According to hybrid DFT (HSE06), ordered W0.5Mo0.5O3 in P2_1/c has a theoretical smallest direct gap of 1.69 eV, a theoretical band gap with SOC of 1.61 eV and a theoretical direct band gap with SOC of 1.63 eV. According to DFT (r2SCAN), Ag6AlSn in P4/mmm has an interband imaginary permittivity ε″ at 0.5 eV of 68, an interband imaginary permittivity ε″ at 0.75 eV of 33, an interband imaginary permittivity ε″ at 1 eV of 31, an interband imaginary permittivity ε″ at 1.25 eV of 29, an interband imaginary permittivity ε″ at 1.5 eV of 14 and an interband imaginary permittivity ε″ at 2 eV of 6.0. According to DFT (r2SCAN), B2NiRu2 in P4/mbm has an average Bader volume of Ni of 9.2 Å3, an average Bader volume of Ru of 12.6 Å3 and an average Bader volume of B of 6.9 Å3. According to r²SCAN+U, BaBiCoO4 in P-1 has a Bi quadrupolar coupling magnitude of 695 MHz, a highest zero-field quadrupole resonance frequency of the Bi nuclei of 114 MHz, a Vzz(Co) of 11.7 ×10²¹ V/m², an electric field gradient asymmetry η at the cobalt nucleus of 0.19, a Co quadrupolar coupling magnitude of 119 MHz and a highest zero-field quadrupole resonance frequency of the Co nuclei of 25.4 MHz.